Calculated properties

With DFT-HSE06, we obtain for the vacancy-N pair (V$_{\mathrm{Zn}}$–N$_{\mathrm{O}}$) in wurtzite zinc oxide (in its lowest form at each charge) (remark: not checked against measurements) a transition level above valence band (+1/-2) of 1.88 eV, a pressure coefficient of the transition level's height above the valence band (+1/-2) of -22 meV/GPa and a pressure coefficient of the transition level's depth below the conduction band (+1/-2) of 38 meV/GPa.
With DFT-r2SCAN, we obtain for substitutional Ti on the In site (Ti$_{\mathrm{In}}$) in zinc-blende indium phosphide (in its lowest form at each charge) a transition level above valence band (+1/0) of 0.66 eV, a pressure coefficient of the transition level's height above the valence band (+1/0) of 0 meV/GPa and a pressure coefficient of the transition level's depth below the conduction band (+1/0) of 85 meV/GPa. As measured, InP (F-43m) has a defect level below the conduction band of 0.62 eV (for Ti, donor, Ti4+/Ti3+, temperature-dependent Hall effect).
With DD-RSH-CAM, we obtain for Na on Zr's site in HfZrO4 in P21 (an ordered alloy) a transition level above valence band (0/-1) of 1.80 eV, a transition level below conduction band (0/-1) of 4.94 eV, a transition level above valence band (-1/-3) of 2.22 eV and a transition level below conduction band (-1/-3) of 4.52 eV.
Calculations on Cl on O's site in bixbyite In2O3 in Ia-3 with HSE06 + a hydrogenic model with r2SCAN's band mass (remark: the host's gap may be too narrow; this method missed its lab check) yield a transition level above valence band (+1/0) of 2.58 eV and a transition level below conduction band (+1/0) of 0.03 eV.
With DFT-HSE06, we obtain for interstitial B in ZrO2 in P42/nmc (remark: a lower state may be missing; the host's gap may be too narrow; this method missed its lab check) a transition level above valence band (+3/-1) of 4.93 eV and a transition level below conduction band (+3/-1) of 0.81 eV.
With DFT-HSE06, we obtain for interstitial B in alpha-Ga2O3 in R-3c (remark: a lower state may be missing; the host's gap may be too narrow; this method missed its lab check) a transition level above valence band (+3/+1) of 4.38 eV and a transition level below conduction band (+3/+1) of 0.26 eV.
With DFT-r2SCAN, we obtain for a single interstitial Co atom in a-Si$_3$N$_4$ (mean over cells' lowest sites) (remark: not checked against measurements; a learned potential made the glass; the guest binds to a flaw of the glass in some cells; charge or spin leaves the guest in some cells; an electronic state is unsure; inside a band) a transition level above valence band (+3/+2) of -0.71 eV.
Calculations on the C-Ga pair (C$_{\mathrm{i}}$–Ga$_{\mathrm{Si}}$) in c-silicon (net spin 1 μB at charge 0 and 0 μB at charge -1, in a metastable form at charge 0) with DD-r2SCAN yield a transition level above valence band (0/-1) of 0.67 eV and a transition level below conduction band (0/-1) of 0.48 eV.
Calculations on Br on As's site in zinc-blende InAs in F-43m with DD-RSH-CAM + a hydrogenic model with r2SCAN's band mass (remark: spin-orbit coupling matters here, and is left out; this method missed its lab check) yield a transition level above valence band (+2/+1) of 0.52 eV, a transition level below conduction band (+2/+1) of 0.01 eV, a transition level above valence band (+1/0) of 0.53 eV and a transition level below conduction band (+1/0) of 0.00 eV.
With DD-RSH-CAM, we obtain for W on Ga's site in GaAl7N8 in Cm (an ordered alloy) (remark: spin-orbit coupling matters here, and is left out; less sure for a partly filled d or f shell) a transition level above valence band (0/-2) of 5.38 eV and a transition level below conduction band (0/-2) of 0.60 eV.
With PBEsol on r2SCAN geometries, we obtain for an extra Ni atom in amorphous Si3N4 (mean over cells' lowest sites) (remark: not checked against measurements; a learned potential made the glass; the guest binds to a flaw of the glass in some cells; this method may prefer other sites) a transition level above valence band (+1/0) of 1.05 eV.
With DFT-HSE06, we obtain for Nb-for-Mo substitution in a freestanding 2H-phase MoSe$_2$ monolayer (remark: depends on the cell's size; such values missed their lab check) a transition level above valence band (+1/0) of -0.23 eV, a transition level below conduction band (+1/0) of 2.21 eV and a transition level relative to the vacuum level (+1/0) of -5.95 eV.
With DD-RSH-CAM, we obtain for F on C's site in B4C in Cm (on the 2a site with 4 B neighbours at a mean 1.56 Å) a transition level above valence band (+1/-1) of 1.82 eV and a transition level below conduction band (+1/-1) of 2.19 eV.
Calculations on substitutional Sr on the Si site (Sr$_{\mathrm{Si}}$) in β-silicon carbide with DD-RSH-CAM yield a transition level above valence band (+2/+1) of 0.63 eV, a transition level below conduction band (+2/+1) of 1.81 eV, a transition level above valence band (+1/0) of 1.08 eV, a transition level below conduction band (+1/0) of 1.37 eV, a transition level above valence band (0/-1) of 1.78 eV and a transition level below conduction band (0/-1) of 0.67 eV.
With DFT-r2SCAN, we obtain for substitutional N on the O site in amorphous In-Ga-O (In:Ga = 1:1) (at an O site originally bonded to Ga at 1.85 Å, Ga at 1.88 Å, Ga at 2.04 Å) (remark: a learned potential made the glass; not checked against measurements, and a related check on crystals missed; one site in one model) a transition level above valence band (+1/-1) of 1.41 eV.
With r2SCAN+rVV10, we obtain for Ni on Se's site in free-standing monolayer 1T-PtSe2 (remark: an unsure charge correction; such values missed their lab check) a transition level above valence band (-1/-2) of 2.28 eV, a transition level below conduction band (-1/-2) of -0.71 eV and a transition level relative to the vacuum level (-1/-2) of -3.67 eV.
With DFT-HSE06, we obtain for Cl on S's site beside a vacancy of S across the layer in free-standing monolayer 2H-WS2 (remark: such values missed their lab check) a transition level above valence band (+1/0) of 0.93 eV, a transition level below conduction band (+1/0) of 1.44 eV, a transition level relative to the vacuum level (+1/0) of -5.19 eV, a transition level above valence band (0/-1) of 2.10 eV, a transition level below conduction band (0/-1) of 0.26 eV and a transition level relative to the vacuum level (0/-1) of -4.01 eV.
Calculations on I-for-Te substitution in a freestanding 2H-phase MoTe$_2$ monolayer with rev-vdW-DF2 (remark: such values missed their lab check) yield a transition level above valence band (+1/0) of 0.78 eV, a transition level below conduction band (+1/0) of 0.33 eV, a transition level relative to the vacuum level (+1/0) of -4.30 eV, a transition level above valence band (0/-1) of 1.30 eV, a transition level below conduction band (0/-1) of -0.19 eV and a transition level relative to the vacuum level (0/-1) of -3.78 eV.
With DD-RSH-CAM, we obtain for a Sc substitutional (Sc$_{\mathrm{C}}$) in cubic diamond (carbon) (remark: less sure for a partly filled d or f shell; a charge may not be stable; this method missed its lab check) a transition level above valence band (+2/+1) of 0.05 eV and a transition level below conduction band (+2/+1) of 5.51 eV.
With dielectric-dependent range-separated hybrid r2SCAN, we obtain for an adatom of S on free-standing monolayer TiS3 (remark: such values missed their lab check) a transition level above valence band (+1/0) of 0.65 eV, a transition level below conduction band (+1/0) of 0.85 eV and a transition level relative to the vacuum level (+1/0) of -5.38 eV.
Calculations on Zn-doped puckered GeSe monolayer, Zn on the Ge sublattice, free-standing with DFT-HSE06 (remark: a charge is only barely stable; such values missed their lab check) yield a transition level above valence band (0/-1) of 1.85 eV, a transition level below conduction band (0/-1) of 0.05 eV and a transition level relative to the vacuum level (0/-1) of -3.26 eV.
Calculations on interstitial Ti in monoclinic HfO2 in P21/c (net spin 0 μB at charge +2 and 1 μB at charge +1) with DFT-r2SCAN (remark: the spin is unsure; this method missed its lab check) yield a transition level above valence band (+2/+1) of 3.31 eV and a transition level below conduction band (+2/+1) of 1.28 eV.
With DD-r2SCAN, we obtain for substitutional Co on the La site (Co$_{\mathrm{La}}$) in hexagonal lanthanum oxide in P-3m1, trigonal (in its lowest form at each charge) (remark: not checked against measurements) a transition level above valence band (0/-1) of 2.55 eV, a pressure coefficient of the transition level's height above the valence band (0/-1) of 6 meV/GPa and a pressure coefficient of the transition level's depth below the conduction band (0/-1) of -3 meV/GPa.
With r2SCAN with HSE06 band edges, we obtain for substitutional Cu on the Al site (Cu$_{\mathrm{Al}}$) in alpha-alumina (remark: less sure for a partly filled d or f shell; the carriers may be the host's own; a charge may not be stable; the host's gap may be too narrow; this method missed its lab check) a transition level above valence band (+2/+1) of 0.58 eV and a transition level below conduction band (+2/+1) of 7.53 eV.
Calculations on a single Zr atom adsorbed on a suspended 2H-MoS$_2$ monolayer with DFT-HSE06 (remark: such values missed their lab check) yield a transition level above valence band (+2/+1) of 0.53 eV, a transition level below conduction band (+2/+1) of 1.69 eV and a transition level relative to the vacuum level (+2/+1) of -5.85 eV.
Calculations on the vacancy-Sn pair (V$_{\mathrm{O}}$–Sn$_{\mathrm{Si}}$) in α-quartz silica in P3$_2$21, trigonal (net spin 0 μB at charge 0 and 1 μB at charge -1) with DFT-HSE06 yield a transition level above valence band (0/-1) of 6.44 eV and a transition level below conduction band (0/-1) of 1.38 eV.
With r2SCAN with HSE06 band edges, we obtain for substitutional Ru on the Be site (Ru$_{\mathrm{Be}}$) in wurtzite beryllium oxide (remark: less sure for a partly filled d or f shell; an unsure finite-size correction; the host's gap may be too narrow) a transition level above valence band (+2/+1) of 2.60 eV, a transition level below conduction band (+2/+1) of 6.96 eV, a transition level above valence band (-2/-3) of 8.15 eV, a transition level below conduction band (-2/-3) of 1.42 eV, a transition level above valence band (-3/-4) of 8.84 eV and a transition level below conduction band (-3/-4) of 0.73 eV.
Calculations on Tc at the Ga position in monoclinic InGaZnO4 in P2/m, No. 10 (no cation disorder, lowest-energy defect geometry at each charge) with DD-r2SCAN (remark: not checked against measurements) yield a transition level above valence band (+1/0) of 3.13 eV, a pressure coefficient of the transition level's height above the valence band (+1/0) of -1 meV/GPa and a pressure coefficient of the transition level's depth below the conduction band (+1/0) of 24 meV/GPa.
With DFT-HSE06, we obtain for substitutional N on the O site in amorphous Ga-Zn-O (Ga:Zn = 1:1) (at an O site originally bonded to Ga at 1.83 Å, Zn at 1.97 Å, Zn at 2.07 Å, Zn at 2.31 Å) (remark: a learned potential made the glass; not checked against measurements, and a related check on crystals missed; one site in one model) a transition level above valence band (+1/-1) of 1.54 eV.
With r2SCAN with HSE06 band edges, we obtain for interstitial Co in zinc-blende AlAs in F-43m (remark: a lower state may be missing; less sure for a partly filled d or f shell; a charge may not be stable) a transition level above valence band (+1/0) of 1.83 eV, a transition level below conduction band (+1/0) of 0.26 eV, a transition level above valence band (0/-1) of 1.97 eV and a transition level below conduction band (0/-1) of 0.12 eV.
Calculations on interstitial Se inside the layer in free-standing monolayer WSe2 (2H) under 2% biaxial compression with r2SCAN+rVV10 (remark: the same atoms are lower as another defect; such values missed their lab check) yield a transition level above valence band (0/-1) of 1.89 eV, a transition level below conduction band (0/-1) of -0.12 eV, a transition level relative to the vacuum level (0/-1) of -3.38 eV, a transition level above valence band (-1/-2) of 2.18 eV, a transition level below conduction band (-1/-2) of -0.42 eV and a transition level relative to the vacuum level (-1/-2) of -3.08 eV.
With DD-r2SCAN, we obtain for substitutional C on the O site (C$_{\mathrm{O}}$) in magnesium oxide in Fm-3m, cubic (in its lowest form at each charge) (remark: not checked against measurements) a transition level above valence band (-1/-2) of 6.33 eV, a pressure coefficient of the transition level's height above the valence band (-1/-2) of 37 meV/GPa and a pressure coefficient of the transition level's depth below the conduction band (-1/-2) of 28 meV/GPa.